| Crystal | Symmetry | Functional | Result |
|---|---|---|---|
| TaTi3C2N2 | P-6m2 | PBEsol | volume 9.9 Å^3/atom |
| SrCs2H4 | I4/mmm, No. 139 | PBEsol+SOC | lowest optical-branch frequency at the BZ center (negative for an imaginary mode) 42.24 1/cm |